Computed values

Calculations on the reaction Mo(CO)6 → MoC6O6* (in which its C bonds to the surface's N) on bare (100) face of TiN (lateral cell area: 1.16 nm²) with r²SCAN+rVV10 yield an interatomic distance across the newly formed C–N bond in the relaxed product of 1.39 Å.